With r2SCAN meta-GGA, we obtain for MgNbRu2 in P4/mmm a Re(ε) at 633 nm of 23 and an ε_2 at 633 nm of 27.

Calculations on Fe2IrSi in F-43m with r2SCAN meta-GGA yield a Re(ε) at 633 nm of 3.0 and an ε_2 at 633 nm of 36.

Calculations on cubic CaYAgGe in F4̄3m with r2SCAN meta-GGA yield a Re(ε) at 633 nm of 2.8 and an ε_2 at 633 nm of 13.

With r2SCAN meta-GGA, we obtain for Pt3Sn2Bi in Cmcm a Re(ε) at 633 nm of -12 and an ε_2 at 633 nm of 19.

With r2SCAN meta-GGA, we obtain for tetragonal Y₂Ni₃RhSi₄ in P4̄m2 a Re(ε) at 633 nm of -0.40 and an ε_2 at 633 nm of 15.

With r2SCAN meta-GGA, we obtain for Sc3CoAl3Sn2 in P-62m a Re(ε) at 633 nm of 11 and an ε_2 at 633 nm of 20.

With r2SCAN meta-GGA, we obtain for LaPdP in P63/mmc a Re(ε) at 633 nm of 8.8 and an ε_2 at 633 nm of 20.

With r2SCAN meta-GGA, we obtain for cubic ScNiPdAl in F4̄3m a Re(ε) at 633 nm of -2.7 and an ε_2 at 633 nm of 8.2.

With r2SCAN meta-GGA, we obtain for Mg4Pt15Sn in P4/mmm a Re(ε) at 633 nm of -6.3 and an ε_2 at 633 nm of 30.

With r²SCAN+rVV10, we obtain for TiSeS in P21/m a Re(ε) at 633 nm of -2.0 and an ε_2 at 633 nm of 15.

Calculations on tetragonal LaY₂SnC in P4/mmm with r2SCAN meta-GGA yield a Re(ε) at 633 nm of 6.6 and an ε_2 at 633 nm of 12.

With r2SCAN meta-GGA, we obtain for tetragonal CaTi₂Pd₉ in P4/mmm a Re(ε) at 633 nm of -4.8 and an ε_2 at 633 nm of 38.

With r2SCAN meta-GGA, we obtain for SrPt2Al9 in I41/amd a Re(ε) at 633 nm of -8.8 and an ε_2 at 633 nm of 28.

With r2SCAN meta-GGA, we obtain for hexagonal TbRe₂ in P6₃/mmc a Re(ε) at 633 nm of -7.1 and an ε_2 at 633 nm of 28.

With r2SCAN meta-GGA, we obtain for orthorhombic ordered ScMg₀.₅Zn₂.₅ in Amm2 a Re(ε) at 633 nm of -6.4 and an ε_2 at 633 nm of 16.

With r2SCAN meta-GGA, we obtain for cubic Sc₃NbO in Pm3̄m a Re(ε) at 633 nm of 0.78 and an ε_2 at 633 nm of 17.